Computed values

r2SCAN+rVV10 run on a-SiO2 terminated by OH at an areal density of 4.1 nm⁻², band of the antisymmetric Mo-O stretch of O bonded to Mo and Si (mixed with the Si-O stretch of OH bonded to Si; one mode per cell) at the reacting site after the step O-H* + O-MoCl4* → (O)2MoCl3* + HCl (earlier: MoCl5 binds at O-H and loses Cl as HCl), A_cell = 1.5 nm² (remark: one small patch, and a learned potential made the glass; the product may have lower forms) finished: mean length of the stretching bonds = 1.794 Å, Cartesian force constant between the bond's two atoms (along the bond) = 28.9 eV/Å², share of the named motion in the band = 27 %